Computed values

Si–C bond cleavage by aqueous HF2⁻ in the low-k organosilicate cluster model Si(CH3)3-CH3, direct reaction in 1 M etchant without forming an adduct, 3 extra explicit solvent waters / ωB97M-V/SMD//B3LYP-D4 (remark: this method missed its lab check) / Gibbs energy of the reactant complex relative to the separated reactants (25 °C): 30.4 kJ/mol / Gibbs energy of the transition state relative to the separated reactants (Si-F forms, Si-C breaks and H transfer, 25 °C): 171.3 kJ/mol / Gibbs energy of the product complex relative to the separated reactants (25 °C): -70.1 kJ/mol
aqueous-phase attack of the OH⁻ ion that cleaves the Si–N bond of Si(NHSiH3)2F-NHSiH3 (a cluster representing silicon nitride), with 3 extra explicit water molecules and 1 M etchant, via an associative route / PBE0-D3(BJ)/SMD//B3LYP-D4 (remark: this method missed its lab check) / Gibbs energy of the reactant complex relative to the separated reactants (25 °C): 28.5 kJ/mol / Gibbs energy of the first transition state relative to the separated reactants (Si-O forms and H transfer, 25 °C): 57.2 kJ/mol / Gibbs energy of the first intermediate relative to the separated reactants (adduct, 25 °C): -5.8 kJ/mol / Gibbs energy of the second intermediate relative to the separated reactants (adduct, 25 °C): 24.9 kJ/mol / Gibbs energy of the third transition state relative to the separated reactants (Si-N breaks and H transfer, 25 °C): 25.2 kJ/mol / Gibbs energy of the product complex relative to the separated reactants (25 °C): -31.9 kJ/mol
aqueous reaction of HF with the hydrogen-terminated Si10 cage that cleaves the Si(OH)2-Si bond at an edge site representing the (100) surface, with 3 extra explicit water molecules and 1 M etchant, via an associative route / ωB97M-V/SMD//B3LYP-D4 (remark: this method missed its lab check) / Gibbs energy of the reactant complex relative to the separated reactants (25 °C): 14.1 kJ/mol / Gibbs energy of the first transition state relative to the separated reactants (Si-F forms and 2 H transfers, 25 °C): 55.3 kJ/mol / Gibbs energy of the first intermediate relative to the separated reactants (adduct, 25 °C): 53.5 kJ/mol / Gibbs energy of the second intermediate relative to the separated reactants (with the bond broken and a new group on the center, 25 °C): 43.0 kJ/mol / Gibbs energy of the third transition state relative to the separated reactants (2 H transfers, 25 °C): 47.4 kJ/mol / Gibbs energy of the product complex relative to the separated reactants (25 °C): -92.0 kJ/mol
the aqueous cleavage of the Si-Si bond of Si(OH)3-SiH3 (a cluster model of silicon) by OH⁻, 6 further explicit waters, etchant at 1 mol/L, associative path / ωB97M-V/C-PCM//B3LYP-D4 (remark: this method missed its lab check) / Gibbs energy of the reactant complex relative to the separated reactants (25 °C): -22.3 kJ/mol / Gibbs energy of the first transition state relative to the separated reactants (Si-O forms and H transfer, 25 °C): 30.6 kJ/mol / Gibbs energy of the first intermediate relative to the separated reactants (adduct, 25 °C): 12.8 kJ/mol / Gibbs energy of the second transition state relative to the separated reactants (Si-Si breaks, 25 °C): 12.3 kJ/mol / Gibbs energy of the second intermediate relative to the separated reactants (with the bond broken and a new group on the center, 25 °C): -30.1 kJ/mol / Gibbs energy of the third transition state relative to the separated reactants (H transfer, 25 °C): -21.3 kJ/mol